Computed values

crystal	symmetry	theory	closest O–H contact distance [Å]	nearest-neighbour spacing d(N–N) [Å]	closest C–N contact distance [Å]	closest Cu–N contact distance [Å]
CuC2N8·H2O	C2/c	r²SCAN	0.97	1.30	1.33	1.99